Nb2Mo5W5 in P2/c by r2SCAN meta-GGA => density of states N(E) averaged over approximately EF ± 0.4 eV 0.458 states/eV per atom
NiPdSn₂O₈ in Imm2 by TM (remark: doubtful: the average over energy may be far from the value at the Fermi level itself, and can even change the other way) => density of states N(E) averaged over approximately EF ± 0.4 eV 0.287 states/eV per atom
spinel ZnTi₂O₄, (111) plane strained biaxially by +2%, remaining dimensions unchanged by r2SCAN meta-GGA => density of states N(E) averaged over approximately EF ± 0.4 eV 0.606 states/eV per atom, E_strain 10.51 meV per atom, average in-plane normal stress (+ tensile, − compressive) 7.838 GPa
Cd₃HfRh₈ in P3m1 by BEEF-vdW => density of states N(E) averaged over approximately EF ± 0.4 eV 0.861 states/eV per atom
Ta2Sn3S6Se4 in P3m1, at 1 GPa by DFT (PBEsol) => density of states N(E) averaged over approximately EF ± 0.4 eV 0.273 states/eV per atom
Ni₅AgCu₄Sb₂ in Cm by HSE06 hybrid DFT => density of states N(E) averaged over approximately EF ± 0.4 eV 0.342 states/eV per atom
Y3ZnGa2 in I4/mmm, +1.5% biaxial strain in the (001) plane by vdW-DF-cx => density of states N(E) averaged over approximately EF ± 0.4 eV 0.618 states/eV per atom
Mo₂Co₃Si Laves phase, lattice fixed to that of Mn₂Co₃Si by SCAN => density of states N(E) averaged over approximately EF ± 0.4 eV 1.159 states/eV per atom
Ti₃Mo₁₃ in Amm2 by DFT-LDA => density of states N(E) averaged over approximately EF ± 0.4 eV 0.661 states/eV per atom
Fe₃Co₂Ni₇ in C2 by mBEEF => density of states N(E) averaged over approximately EF ± 0.4 eV 0.522 states/eV per atom, spin polarization P close to the Fermi level -46.61 %, maximum site-projected spin moment 3.056 Bohr magnetons
TiAlSe₃ in Pnma by DFT (PBEsol) => density of states N(E) averaged over approximately EF ± 0.4 eV 0.559 states/eV per atom, spin polarization P close to the Fermi level 78.77 %, maximum site-projected spin moment 0.843 Bohr magnetons
Cr₂CN in Ama2 by TPSS => density of states N(E) averaged over approximately EF ± 0.4 eV 0.526 states/eV per atom
VMnFeMg in P4/nmm by PBEsol+SOC (remark: doubtful) => density of states N(E) averaged over approximately EF ± 0.4 eV 1.034 states/eV per atom, maximum site-projected spin moment 2.886 Bohr magnetons, maximum absolute local orbital moment 0.068 Bohr magnetons
Mo₁₀B₄AsP in I422, +1% strain applied along the [100] axis by DFT (PBEsol) => density of states N(E) averaged over approximately EF ± 0.4 eV 0.668 states/eV per atom, E_strain 1.280 meV per atom, uniaxial stress (tension positive) 3.157 GPa
TaWMo2Se8 in P-6m2, -3% biaxial strain in the (0001) plane by rev-vdW-DF2 => density of states N(E) averaged over approximately EF ± 0.4 eV 0.283 states/eV per atom, E_strain 26.81 meV per atom, average in-plane normal stress (+ tensile, − compressive) -7.051 GPa
V₃FeCo₄ in I4/mmm, at 7.5 gigapascals by DFT (PBEsol) => density of states N(E) averaged over approximately EF ± 0.4 eV 1.080 states/eV per atom, maximum site-projected spin moment 1.038 Bohr magnetons
Nb₂Mn₃Pt in P6₃/mmc by DFT-LDA => density of states N(E) averaged over approximately EF ± 0.4 eV 1.022 states/eV per atom
V3SnO8 in P2 by rMS-RPBEl => density of states N(E) averaged over approximately EF ± 0.4 eV 0.249 states/eV per atom, spin polarization P close to the Fermi level 99.61 %, maximum site-projected spin moment 1.163 Bohr magnetons
Mg₆Co₄ZnCdSi₄ in Cm by DFT (PBEsol) => density of states N(E) averaged over approximately EF ± 0.4 eV 0.345 states/eV per atom
La3Pd4Zn4 in Immm by HSE06 hybrid DFT => density of states N(E) averaged over approximately EF ± 0.4 eV 0.442 states/eV per atom
MgV₂O₄ in Cmcm, ISPIN = 1 by DFT (PBEsol) => density of states N(E) averaged over approximately EF ± 0.4 eV 0.580 states/eV per atom, energy relative to the ferromagnetically initialized configuration 14.70 meV per V atom
V2RuIrRh8 in C2/m by HSE06 hybrid DFT => density of states N(E) averaged over approximately EF ± 0.4 eV 0.613 states/eV per atom
Ru₅Rh in C2/m, ε_biax = -1.2% in the (001) plane by r²SCAN+rVV10 => density of states N(E) averaged over approximately EF ± 0.4 eV 0.832 states/eV per atom
Fe₃Pt₂PdNi₆ in Pmm2, at 7.5 gigapascals by r²SCAN-L => density of states N(E) averaged over approximately EF ± 0.4 eV 0.810 states/eV per atom, spin polarization P close to the Fermi level -61.23 %, maximum site-projected spin moment 3.053 Bohr magnetons
Ti₂FeIr₂CuGa₂ in P4̄m2, ordered, space group P4̄m2, 100% unlike pairs by BLYP => density of states N(E) averaged over approximately EF ± 0.4 eV 0.589 states/eV per atom
TaTiCo₂ in Pmmm, Pmmm-type ordering by SOGGA => density of states N(E) averaged over approximately EF ± 0.4 eV 1.218 states/eV per atom, spin polarization P close to the Fermi level 1.19 %, maximum site-projected spin moment 1.137 Bohr magnetons
As₁₀Te₃ in R3̄m by r²SCAN+D3(BJ) => density of states N(E) averaged over approximately EF ± 0.4 eV 0.166 states/eV per atom
MgMoN2 in P3m1, P3m1 order with 25% unlike pairs by r2SCAN meta-GGA => density of states N(E) averaged over approximately EF ± 0.4 eV 0.280 states/eV per atom, total energy with respect to the P63/mmc-ordered phase 411.1 meV per atom
HfNbTe₄ in P3̄m1 by HSE06 hybrid DFT => density of states N(E) averaged over approximately EF ± 0.4 eV 0.364 states/eV per atom
C₂₄H₁₂Cl₄N₄O₂S₈ in P1̄, at 2 gigapascals by r²SCAN+D4 => density of states N(E) averaged over approximately EF ± 0.4 eV 0.071 states/eV per atom
MgTi₂O₄ in Cmcm by mBEEF (remark: doubtful: the average over energy may be far from the value at the Fermi level itself, and can even change the other way) => density of states N(E) averaged over approximately EF ± 0.4 eV 0.440 states/eV per atom
Cu10AlPt in P-62m, on the lattice of Cu10AlIn by r2SCAN meta-GGA => density of states N(E) averaged over approximately EF ± 0.4 eV 0.348 states/eV per atom